Computed values

With B3LYP, we obtain for calcite CaCO<sub>3</sub> an effective isotropic shear modulus μ of 34.3 GPa, an orientation-averaged Young's modulus of 89.6 GPa, an isotropic Poisson ratio ν of 0.306, a C<sub>11</sub> of 153 GPa, a C<sub>12</sub> of 58.4 GPa and a C<sub>13</sub> of 53.2 GPa. As measured, it has a shear modulus of 30.6 GPa (calcite, isotropic polycrystal average), a Young's modulus of 84.3 GPa (calcite), a Poisson's ratio of 0.32 (calcite, isotropic polycrystal average), a C11 of 149.4 GPa (calcite), a C12 of 55.4 GPa (calcite, single crystal, 298 K) and a C13 of 53.4 GPa (calcite, single crystal, 298 K).